Computed values

formula & system & functional & remark & energy of the final state relative to the initial state [eV] \\
\hline
V_O near the a-HfO$_2$/a-SiO$_2$ interface, model 2 & 0.3 Å into the amorphous HfO2 from interface 1, total charge 0, reaction: the O vacancy + H2 → 2 H on its cations & RPBE & one path at one site in one model; the H2 is bound to the site; may include a change elsewhere in the stack; the start was held apart, and is no minimum; not checked against measurements & -1.00 \\
As atom with a dangling bond and two back bonds to Ga near the boundary between Al$_2$O$_3$ and As-terminated (001) GaAs & 0.7 Å into the GaAs from interface 1, the upper As-terminated (001) face of GaAs against Al2O3, total charge 0, reaction: among the atoms of As-H + H2O, a step that breaks As-H and O-H and forms As-As, Al-O and H-H & HISS & one path at one site in one model; not checked against measurements & -0.59 \\
O₂Si≡Si• centre near the SiO$_2$/Si(110) interface & 1.4 Å into the amorphous SiO2 from interface 1, total charge 0, reaction: Si-F + H2O → Si-OH + HF & HISS & one path at one site in one model; the products have a lower arrangement; not checked against measurements & 1.07 \\
germanium dangling bond with two Si back-bonds and one Ge back-bond near the SiO$_2$/Si$_{0.5}$Ge$_{0.5}$(001) interface, Si$_{0.5}$Ge$_{0.5}$ relaxed & 1.4 Å into the Si0.5Ge0.5 from interface 1, total charge 0, reaction: Ge• + H2O → Ge-OH + H & r²SCAN+rVV10 & one path at one site in one model; the released atom ends up bonded, not free; not checked against measurements & 0.73 \\